First-principles data

With r2SCAN, we obtain for C at the coincidence-site interface formed by Ru(0001) and low (α) quartz SiO₂(0001) with O termination (lowest-energy interstitial site, 1 solute per 0.82 nm², 13:4 surface-cell coincidence, twist 13.9°, SiO₂ strain -0.9% and -0.9%) (remark: not checked against measurements; an idealized interface, with no sites tried inside the SiO2) a segregation energy relative to an interstitial site in bulk Ru (negative = favorable segregation) of -1.44 eV.